Crystal  Symmetry  System  Functional  Remark  Energy measured from that of the P-4m2 ordering with an unlike-pair fraction of 22% [meV atom⁻¹]
Hg3S2Se  P-4m2  P-4m2 order with 44% unlike pairs  revPBE0  doubtful: it includes the strain energy of another functional's geometry  0.620